Calculated properties

| Compound | System | Theory | Remark | Harmonic wavenumber [cm-1] | Anharmonic wavenumber (Morse estimate) [cm-1] | Harmonic wavenumber with D in place of H [cm-1] |
|---|---|---|---|---|---|---|
| (101) surface of α-cristobalite SiO<sub>2</sub> with 4.9 Q³ silanols/nm² | band of the O-H stretch of OH bonded to Zn (one mode per cell) at the reacting site before the step Zn-O-H* + HfCl4 → Zn-O-HfCl3* + HCl (earlier: ZnMe2 binds at O-H and loses Me as CH4, then H2O replaces the grafted group's Me with OH, releasing CH4), cell area 1.6 nm² | r2SCAN+rVV10 | such values missed their lab check in r2SCAN+rVV10 | 3827 | 3640 | 2786 |